{"compound": "MgV₃O(PO₄)₃", "space_group": "P2₁", "method": "r2SCAN+U shifted to the HSE06 gap", "principal refractive index at 589 nm (axis inclined 29° to c)": 1.78, "refractive index for 589 nm light polarised at an angle of 39° to the a-axis": 1.94, "index of refraction along b at a wavelength of 589 nm": 1.97}